Calculated properties

crystal & space group & method & remark & average Si-site bond length (7 nearest neighbors) [Å] \\
\hline
Mn5Si2 & C2/m & r2SCAN & doubtful & 2.452 \\